Calculations on the (001) orthorhombic TiNiSi surface (space group Pnma, No. 62) (top layer Ti, then Si) with r²SCAN yield a Δz of surface Ti (positive away from the slab center) of -0.14 Å.

Calculations on the (010) As2 Cs4 Mn1 S8 surface (space group P$\bar{1}$, No. 2) (top layer Cs, then S) with r2SCAN+rVV10 yield a Δz of surface Cs (positive away from the slab center) of 0.44 Å.

Calculations on the (1-20) surface of In7Ga3 (space group P-1) (ending in In7Ga3 over In7Ga3) with r²SCAN yield a Δz of surface Ga (positive away from the slab center) of -0.16 Å.

With r2SCAN+rVV10, we obtain for the (100) F7 H8 N2 Pa1 surface (space group P2$_{1}$/c, No. 14) (top layer H, then half a plane of H$_{2}$F$_{2}$ and N) a Δz of surface H (positive away from the slab center) of -0.18 Å.

With r2SCAN+rVV10, we obtain for the (010) Ba2 Ga1 Te5 Y1 surface (space group Cmc2$_{1}$, No. 36) (top layer YTe, then Te) a Δz of surface Te (positive away from the slab center) of 0.08 Å and a Δz of surface Y (positive away from the slab center) of -0.41 Å.

With r²SCAN, we obtain for the (111) B12 Cs2 H12 surface (space group Fm$\bar{3}$, No. 202) (top layer 3 H, then Cs) a Δz of surface H (positive away from the slab center) of 0.01 Å.

Calculations on the (100) beta-SeO$_{2}$ surface (top layer half a plane of SeO, then O) with r2SCAN+rVV10 yield a Δz of surface Se (positive away from the slab center) of -0.59 Å and a Δz of surface O (positive away from the slab center) of -0.45 Å.

Calculations on the (100) H2 K1 N1 O3 S1 surface (space group Pbcm, No. 57) (top layer O, then S) with r²SCAN yield a Δz of surface O (positive away from the slab center) of -0.04 Å.

Calculations on the (111) Fe1 Ni2 O4 surface (space group Fd$\bar{3}$m, No. 227) (top layer half a plane of Ni, then Fe) with r²SCAN yield a Δz of surface Ni (positive away from the slab center) of -0.06 Å.

Calculations on the (001) Cr2 Fe1 Se4 surface (space group C2/m, No. 12) (top layer Se, then Cr) with r²SCAN yield a Δz of surface Se (positive away from the slab center) of 0.01 Å.

With r2SCAN+rVV10, we obtain for the (201) S8 Ta5 surface (space group C2/m, No. 12) (top layer Ta, then S) a Δz of surface Ta (positive away from the slab center) of -0.31 Å.

Calculations on the (112) Cr1 Mg1 O4 surface (space group Cmcm, No. 63) (top layer O, then O) with r²SCAN yield a Δz of surface O (positive away from the slab center) of 0.21 Å.

Calculations on the (310) gamma-Li$_{3}$PO$_{4}$ surface (top layer 2 Li (out of Li$_{6}$P$_{2}$O$_{4}$), then O, O, Li$_{4}$P$_{2}$O$_{4}$ (out of Li$_{6}$P$_{2}$O$_{4}$) and O) with r²SCAN yield a Δz of surface Li (positive away from the slab center) of -0.11 Å.

With r2SCAN+U, we obtain for the (11$\bar{2}$0) Co1 O6 Ru1 Sr1 surface (space group P312, No. 149) (top layer half a plane of O, then half a plane of O and O) a Δz of surface O (positive away from the slab center) of -0.20 Å.

Calculations on the (110) tetragonal SnP surface (top layer SnP, then SnP) with r²SCAN yield a Δz of surface Sn (positive away from the slab center) of -0.11 Å and a Δz of surface P (positive away from the slab center) of -0.02 Å.

Calculations on the (001) Cs2 Ge1 Se3 surface (space group C2/m, No. 12) (top layer Se, then Cs) with r2SCAN+rVV10 yield a Δz of surface Se (positive away from the slab center) of 0.01 Å.